First-principles data

Formula  Space group  System  Method  me* [m₀]
Zn6Se5Te  P3m1  -  GGA-PBE  0.08
In2 N5 Sc2 Y1  R3m, no. 160  +1.5% (0001) biaxial strain  WC  0.56